Calculated properties

Formula, Space group, Case, Theory, Remark, Result
La2NiS4, I4/mmm, "-3% uniaxial strain along [001], other dimensions held", GGA-PBE, -, nearest-neighbor distance averaged over all atoms 2.610 angstrom; shortest center-to-vertex distance in the Ni coordination polyhedron 2.349 angstrom; longest Ni–neighbour distance in the first coordination sphere 2.349 angstrom
Au6CSi2, P-62m, -, GGA-PBEsol, doubtful, nearest-neighbor distance averaged over all atoms 2.462 angstrom; average distance from the C site to its 6 nearest neighbors 2.209 angstrom
magnesium germanium nitride (MgGeN2), P3m1, same cell size and shape as MgSiN2, GGA-PBE, -, nearest-neighbor distance averaged over all atoms 1.842 angstrom; mean radius of the first coordination shell around the germanium site 1.742 angstrom
germanium carbide (GeC), Pm, "uniaxial ε_[100] = +2%, ε_⊥ = 0", r²SCAN, -, nearest-neighbor distance averaged over all atoms 1.803 angstrom; shortest center-to-vertex distance in the C coordination polyhedron 1.497 angstrom; longest C–neighbour distance in the first coordination sphere 1.994 angstrom
PtPdSnSi, Pmc2_1, same cell size and shape as PtPdGeSi, GGA-PBEsol, -, nearest-neighbor distance averaged over all atoms 2.426 angstrom; average distance from the Sn site to its 8 nearest neighbors 2.667 angstrom
Li2NbBiO6, R-3, "+1.5% uniaxial strain along [0001], other dimensions held", GGA-PBEsol, -, nearest-neighbor distance averaged over all atoms 1.988 angstrom; shortest center-to-vertex distance in the Bi coordination polyhedron 2.120 angstrom; longest Bi–neighbour distance in the first coordination sphere 2.120 angstrom
Ag5Cu2Al5, P3m1, "+4.5% shear, axes [1-100] and [11-20]", rev-vdW-DF2, -, nearest-neighbor distance averaged over all atoms 2.715 angstrom; shortest center-to-vertex distance in the Cu coordination polyhedron 2.534 angstrom; longest Cu–neighbour distance in the first coordination sphere 2.917 angstrom
plumbous oxide (PbO), -, "sheet, strained +1% along both in-plane axes", GGA-PBE, -, nearest-neighbor distance averaged over all atoms 2.353 angstrom; thickness between the outermost atoms 2.366 angstrom; shortest center-to-vertex distance in the O coordination polyhedron 2.353 angstrom; longest O–neighbour distance in the first coordination sphere 2.353 angstrom